Computed values

Cs4PdNiSb4 (C2/m) by GGA-PBEsol => shortest distance between two atoms 2.506 Å